DFT results

compound  symmetry  functional  remark  result
La<sub>4</sub>Sb<sub>2</sub>O  P2<sub>1</sub>/m  r2SCAN+rVV10  -  DOS at E<sub>F</sub> 0.59 per eV per atom
VScGe  P4/nmm  r²SCAN  -  bare plasma frequency ω<sub>pl</sub> 3.30 eV; square root of the mean-square Fermi velocity 3.87 ×10⁵ m/s; ρλ 18.4 ×10⁻¹⁶ Ω m²; minimum plasma frequency 2.31 eV; plasma frequency along the direction where it is highest 3.70 eV; product of resistivity and electron mean free path along the most favourable axis 15.1 ×10⁻¹⁶ Ω m²
InPd<sub>4</sub>Ca<sub>2</sub>Ge<sub>3</sub>  P-4m2  r²SCAN  -  V<sub>zz</sub> at the Ca nucleus 0.89 ×10²¹ V/m²; asymmetry parameter of the electric field gradient at Ca 0.58; Ca quadrupolar coupling constant C<sub>Q</sub> (absolute value) 0.876 MHz; highest NQR transition frequency for Ca 0.181 MHz; V<sub>zz</sub> at the In nucleus -8.18 ×10²¹ V/m²; asymmetry parameter of the electric field gradient at In 0.00
In<sub>2</sub>PoS<sub>2</sub>  I4<sub>1</sub>md  r2SCAN+rVV10  -  convex hull distance ΔE<sub>hull</sub> 24 meV/atom; E<sub>coh</sub> per atom 3.36 eV atom⁻¹; calculated density 5.35 g/cm3; SOC-corrected formation energy -0.559 eV atom⁻¹
LaYAuZn  P4mm  r²SCAN  -  V/N 24.6 A^3/atom
Pa<sub>3</sub>ScRb<sub>4</sub>Te<sub>8</sub>  R-3m  r2SCAN+rVV10  -  shortest Sc–Te bond length 3.00 Å; shortest Pa–Te bond length 3.13 Å; shortest Rb–Te bond length 3.55 Å
Ag<sub>2</sub>P<sub>3</sub>O<sub>9</sub>  P6<sub>3</sub>/mcm  r²SCAN  -  bare plasma frequency ω<sub>pl</sub> 0.80 eV; square root of the mean-square Fermi velocity 1.31 ×10⁵ m/s; ρλ 110 ×10⁻¹⁶ Ω m²; minimum plasma frequency 0.56 eV; plasma frequency along the direction where it is highest 1.13 eV; product of resistivity and electron mean free path along the most favourable axis 57.6 ×10⁻¹⁶ Ω m²
Ni3RhGe4  Pm  r²SCAN  -  real part ε<sub>1</sub> of the complex permittivity for 633 nm light 4.9; Im(ε) at 633 nm 21
Mg6IrAg2  P-3m1  r²SCAN  -  imaginary dielectric function ε<sub>2</sub> (interband only) at 3 eV 7.5; imaginary dielectric function ε<sub>2</sub> (interband only) at 5 eV 2.7
VMn<sub>2</sub>Ge  P4/mmm  r²SCAN  metallic, and in good metals electrons carry most of the heat  bulk modulus divided by modulus of rigidity 1.55; longitudinal wave speed c<sub>L</sub> 5.05 km s⁻¹; v<sub>t</sub> 2.97 km s⁻¹; mean acoustic wave velocity 3.30 km s⁻¹; Debye temperature (Θ<sub>D</sub>) 406 K; minimum lattice thermal conductivity κ<sub>min</sub> 1.0 W/(m K)
MgRu2O6  P-31m  r2SCAN shifted to the HSE06 gap  -  static refractive index n(0) 2.77; electronic dielectric constant 7.67; refractive index n (λ = 589 nm) 3.47; long-wavelength birefringence 0.276; birefringence at 589 nm 0.231; photon energy hν at the 1 per micron onset of direct absorption 2.02 eV
C<sub>2</sub>H<sub>4</sub>N<sub>8</sub>O<sub>6</sub>  P-1  r2SCAN+rVV10  -  calculated electronic band gap 3.20 eV
Zn<sub>2</sub>KCs<sub>3</sub>Br<sub>8</sub>  P-3m1  r2SCAN+rVV10  -  Br 4p orbital occupancy per atom 5.7; occupied Br 4p band centre relative to the VBM -1.02 eV
NbTiGe<sub>2</sub>Sb<sub>2</sub>  P4mm  r²SCAN  metallic, and in good metals electrons carry most of the heat  bulk modulus divided by modulus of rigidity 1.33; longitudinal wave speed c<sub>L</sub> 5.55 km s⁻¹; v<sub>t</sub> 3.40 km s⁻¹; mean acoustic wave velocity 3.76 km s⁻¹; Debye temperature (Θ<sub>D</sub>) 419 K; minimum lattice thermal conductivity κ<sub>min</sub> 0.97 W/(m K)
K<sub>2</sub>S<sub>3</sub>O<sub>6</sub>  Pnma  r2SCAN shifted to the HSE06 gap  -  photon energy hν at the 1 per micron onset of direct absorption 5.37 eV; calculated onset energy in excess of the band gap E<sub>g</sub> 0.30 eV; photon energy hν at the 10 per micron onset of direct absorption 6.80 eV; absorption coefficient at 589 nm from direct transitions 0.00 per μm; ideal solar conversion efficiency of a 0.5 micron thick PV cell without phonon-assisted absorption 0.0 %
AlPt<sub>4</sub>Sr<sub>2</sub>Si<sub>3</sub>  P-4m2  r²SCAN  -  ρλ along the worst axis 32.1 ×10⁻¹⁶ Ω m²
V<sub>3</sub>Sc<sub>2</sub>Ge<sub>4</sub>  Pnma  r²SCAN  -  DOS at E<sub>F</sub> 0.37 per eV per atom
C12H14O2  P-1  r2SCAN+rVV10  -  convex hull distance ΔE<sub>hull</sub> 198 meV/atom; E<sub>coh</sub> per atom 4.82 eV atom⁻¹; calculated density 1.41 g/cm3
warwickite MgScO<sub>4</sub>B  -  r2SCAN shifted to the HSE06 gap  -  real part of the refractive index for E ∥ a at 589 nm 1.79; n<sub>b</sub>(589 nm) 1.78; RI at 589 nm (along c) 1.80
NH₄AlCl₄  I4₁/a  r2SCAN+rVV10 shifted to the HSE06 gap  -  n<sub>o</sub>(589 nm) 1.62; RI at 589 nm (along c) 1.64
PtNiSc<sub>2</sub>  P4/mmm  r²SCAN  -  Sc 3d partial density of states at the Fermi level per eV per Sc atom 0.51; Ni 3d partial density of states at the Fermi level per eV per Ni atom 0.54; Pt 5d partial density of states at the Fermi level per eV per Pt atom 0.21
Al<sub>6</sub>AuSr<sub>2</sub>Si<sub>4</sub>  R-3m  r²SCAN  -  Au 5d orbital occupancy per atom 9.5; occupied Au 5d band center relative to the Fermi level -6.40 eV; Al 3p orbital occupancy per atom 2.1; occupied Al 3p band center relative to the Fermi level -4.16 eV; Si 3p orbital occupancy per atom 3.5; occupied Si 3p band center relative to the Fermi level -2.58 eV
ZnCaF<sub>4</sub>  I4<sub>1</sub>/amd  r²SCAN  -  stiffness coefficient c<sub>11</sub> 126 GPa; stiffness coefficient c<sub>12</sub> 28.2 GPa; stiffness coefficient c<sub>13</sub> 52.4 GPa; stiffness coefficient c<sub>33</sub> 152 GPa; stiffness coefficient c<sub>44</sub> 19.0 GPa; stiffness coefficient c<sub>66</sub> 1.0 GPa
MgZn11Ga  C2/m  r²SCAN  -  ρλ along the worst axis 13.4 ×10⁻¹⁶ Ω m²
Ba2AmB6O12  R-3  r²SCAN  -  valence-band effective DOS at room temperature 2.3e+21 cm⁻³; energy offset ΔE to the next same-spin valence band 0.00 eV
Ag2Cu2TeO6  C2/m  r²SCAN  -  shortest Te–O bond length 1.94 Å; shortest Cu–O bond length 1.97 Å; shortest Ag–O bond length 2.14 Å
CoY<sub>2</sub>LaCa  P4/mmm  r²SCAN  -  average Ca Bader charge 1.00 e; average La Bader charge 0.59 e; average Y Bader charge 0.56 e; average Co Bader charge -2.70 e
Nb2VW8  C2/m  r²SCAN  -  spectral width of the indefinite-permittivity range 0.00 eV; mean imaginary part of the interband dielectric function from 800 to 2500 nm 36
Rh2IrIn4  R-3m  r²SCAN  -  perceptual lightness L* 78; CIELAB a* 1; CIELAB yellow-blue coordinate b* 14; chroma C* 14
AlScY<sub>2</sub>O  P4/mmm  r²SCAN  -  C<sub>abs</sub>/V of a small sphere in water (400–700 nm) 19 μm²/μm³; C<sub>abs</sub>/V of a small sphere in water (700–1350 nm) 4.0 μm²/μm³
CaNa<sub>6</sub>O<sub>4</sub>  P6<sub>3</sub>mc  r²SCAN  -  calculated minimum direct band gap 2.83 eV
RhCdLa<sub>2</sub>O<sub>6</sub>  P2<sub>1</sub>/c  r²SCAN  -  V/N 13.5 A^3/atom